Calculated properties

Within PET-OMat-S+D3(BJ) (machine-learned potential), Pb substituting for Ga (Pb_Ga) in ordered In0.5Ga0.5P0.25As0.75 [P-4m2] (1 out of 8) is found to have a substitutional energy of 1.31 eV.

Sn substituting for As (Sn_As) (next to 3 As, 2 Mo and 1 V) in VMoAs4 [Cm] (1 out of 24) was studied in LDA (remark: doubtful: it includes the strain energy of another functional's geometry), where its substitutional energy equals 0.77 eV.

Au substituting for Pt (Au_Pt) in L12 PtNi3 [Pm-3m] (1 out of 8) was studied in r2SCAN (remark: doubtful: the cells may be in different spin or electronic states, so their differences needn't come from the stated change), where its substitutional energy equals 0.66 eV.

Within optB88-vdW, Sc substituting for Ba (Sc_Ba) (site 1 of 3) in Ba5Ta4O15 [P-3m1] (1 out of 5) (remark: doubtful: it includes the strain energy of another functional's geometry) is found to have a substitutional energy of 2.19 eV.

Within BEEF-vdW, Ge substituting for Al (Ge_Al) in ordered Sc0.25In0.5Al0.25N [R3m] (1 out of 4) (remark: doubtful: it includes the strain energy of another functional's geometry) is found to have a substitutional energy of 3.63 eV.

O substituting for N (O_N) (site 1 of 4) in ordered Sc0.875Al0.125N [Pmmm] (1 out of 16) was studied in r²SCAN+D3(BJ)-ATM, where its substitutional energy equals -2.95 eV.

Within PBEsol, P substituting for Se (P_Se) (site 2 of 4) in FeSb2Se4 [P-1] (1 out of 16) (remark: not the ground state; doubtful) is found to have a substitutional energy of -0.11 eV.

Within rSCAN, Sb substituting for Ge (Sb_Ge) (site 4 of 4) in Si5CGe4 [P1] (1 out of 12) (remark: doubtful: it includes the strain energy of another functional's geometry) is found to have a substitutional energy of 1.04 eV.

Within r²SCAN+SOC, B substituting for C (B_C) (next to 3 Ta and 3 V) in HfTaVC2 [R3m] (1 out of 14) (remark: doubtful: it includes the strain energy of another functional's geometry) is found to have a substitutional energy of 0.57 eV.

Fe substituting for Cu (next to 6 Ag and 6 Cu) in Ag2Cu3 [P42/m] (1 in 18) was studied in r2SCAN, where its substitutional energy equals 0.81 eV.

Within PET-OMat-S (machine-learned potential), Cu substituting for Mg in MgZnS2 [P-4m2] (1 in 8) is found to have a substitutional energy of 2.76 eV.

Within MS-B86bl, Pb substituting for Ge (Pb_Ge) in Li2BaCd2Ge2 [R-3m] (1 out of 8) (remark: doubtful: it includes the strain energy of another functional's geometry) is found to have a substitutional energy of 0.20 eV.

Cl substituting for P (Cl_P) in Sc2HfP2 [P4/mbm] (1 out of 16) was studied in HSE06 (remark: doubtful: it includes the strain energy of another functional's geometry), where its substitutional energy equals 1.57 eV.

Ag substituting for Ru (site 3 of 3) in MgY6Ru5 [C2/m] (1 in 10) was studied in r²SCAN+rVV10 (remark: doubtful: it includes the strain energy of another functional's geometry), where its substitutional energy equals -0.31 eV.

O substituting for N (O_N) (site 1 of 3) in ZrNb3CN3 [P3m1] (1 out of 12) was studied in r2SCAN, where its substitutional energy equals -1.42 eV.

Within HSE06, Zn substituting for Al (Zn_Al) in Ni5Al2Ge [C2/m] (1 out of 8) is found to have a substitutional energy of 0.80 eV.

Within r2SCAN, As substituting for Si in CrB-type YSi [Cmcm] (1 in 16) is found to have a substitutional energy of -0.60 eV.

Ag substituting for Ir (Ag_Ir) (8-fold site) in Ti2FeIr2PdAl2 [P-4m2] (1 out of 8) was studied in SevenNet-0 (machine-learned potential), where its substitutional energy equals 2.59 eV.

Within PBEsol, Sn substituting for Ge (Sn_Ge) in NaGeSbO5 [C2/c] (1 out of 6) is found to have a substitutional energy of 1.16 eV.

In substituting for Al in Au7Al3 [P63mc] (1 in 12) was studied in optPBE-vdW (remark: doubtful: it includes the strain energy of another functional's geometry), where its substitutional energy equals 0.72 eV.

Within PBEsol, Li substituting for Cu (Li_Cu) in Sc5Fe2Cu [Fmmm] (1 out of 4) is found to have a substitutional energy of 1.07 eV.

Within PET-OMAD-S (machine-learned potential), Ag substituting for Au (Ag_Au) in YNiAu [P2_1/c] (1 out of 8) is found to have a substitutional energy of 0.79 eV.

Si substituting for Ge in TiCoGe [Pnma] (1 in 8) was studied in PET-MAD-S 1.6 (machine-learned potential), where its substitutional energy equals -0.60 eV.

As substituting for Ni in NiB [Cmcm] (1 in 12) was studied in PBEsol, where its substitutional energy equals 4.84 eV.

Within PBEsol, Sb substituting for Nb (Sb_Nb) (site 1 of 2) in Nb3CN2 [R32] (1 out of 24) is found to have a substitutional energy of 6.19 eV.

Within HSE06, Mg substituting for In (Mg_In) in ordered In0.4Ga0.4Al0.2As [I-4m2] (1 out of 6) (remark: doubtful: it includes the strain energy of another functional's geometry) is found to have a substitutional energy of 0.42 eV.

P substituting for Te in AgBiTe2 [R-3m] (1 in 14) was studied in LDA (remark: doubtful: it includes the strain energy of another functional's geometry), where its substitutional energy equals 0.85 eV.

Cu substituting for Ni (Cu_Ni) in RuCo2NiAl4 [C2] (1 out of 4) was studied in vdW-DF2 (remark: doubtful: it includes the strain energy of another functional's geometry), where its substitutional energy equals 0.90 eV.

Y substituting for Zr (Y_Zr) in Zr3Ta2Ge3 [P6_3/mcm] (1 out of 12) was studied in r2SCAN, where its substitutional energy equals 0.14 eV.

Fe substituting for W (Fe_W) in alpha-tungsten carbide (1 out of 18) was studied in AM05 (remark: doubtful: it includes the strain energy of another functional's geometry), where its substitutional energy equals 1.89 eV.

Pb substituting for Ga (Pb_Ga) in Ga2Si2O7 [P2_1/c] (1 out of 8) was studied in PBEsol, where its substitutional energy equals 3.38 eV.

Within PET-MAD-S 1.6 (machine-learned potential), Ta substituting for Y (Ta_Y) in YRuSn3 [I4mm] (1 out of 5) is found to have a substitutional energy of 4.56 eV.